First-principles data

- sphalerite ZnTe, neutral Zn vacancy defect: r²SCAN+rVV10 with the RPA's correction RPA-corrected zinc vacancy formation energy 2.87 eV